Task: estimate the DFT-r2SCAN result for Ca2 La2 Pd3 [R-3m, #166].
Answer: absorption cross section per unit volume of a small sphere in water from 400 to 700 nm 28 μm²/μm³ and absorption cross section per unit volume of a small sphere in water from 700 to 1350 nm 7.4 μm²/μm³